We ran DFT-r2SCAN on Sn2Ni2ZrSc (R3m) and found that its D(EF) is 0.59 per eV per atom. We ran DFT-r2SCAN on Ga4RuY2Ge2 (I4/mmm) and found that its D(EF) is 0.38 per eV per atom. We ran DFT-r2SCAN on Ga4Zn3PdSr2 (P-4m2) and found that its D(EF) is 0.43 per eV per atom. When Ni5VO4(BO3)2 (Pmc21) is calculated with r2SCAN+U, the D(EF) is 0.16 per eV per atom. When Zn11MgLa (C2/m) is calculated with DFT-r2SCAN, the D(EF) is 0.21 per eV per atom. When Ba2Au7Ga2 (C2/m) is calculated with DFT-r2SCAN, the D(EF) is 0.31 per eV per atom. We ran DFT-r2SCAN on InZn5Ba6 (Cmmm) and found that its D(EF) is 0.67 per eV per atom. We ran DFT-r2SCAN on Au4Mg6Sr (P-6m2) and found that its D(EF) is 0.46 per eV per atom. When Fe2YSi3 (Cmcm) is calculated with DFT-r2SCAN, the D(EF) is 0.48 per eV per atom. When FeLaC2 (Cc) is calculated with DFT-r2SCAN, the D(EF) is 0.051 per eV per atom. We ran r2SCAN+rVV10 on Bi3Y8Sb3 (C2) and found that its D(EF) is 0.47 per eV per atom. When SnIn5Mg6 (Immm) is calculated with DFT-r2SCAN, the D(EF) is 0.37 per eV per atom.